Calculated properties

According to r²SCAN+rVV10, a (0001) slab in vacuum with 7 cation layers cleaved from bulk wurtzite ZnO (space group P6_3mc) (2×2 cell, with 2 × (OH⁻ added on the positive face and H⁺ added on the negative face), doped with 1 Ga for Zn and 1 N for O per 36 Å² cell, dopants in the outermost cation layer at the polarization's negative face) (remark: not checked against measurements) has a minimum Ga–N distance of 1.90 Å and a mean change in the vectors of bonds distant from the dopant sites of 0.00 Å.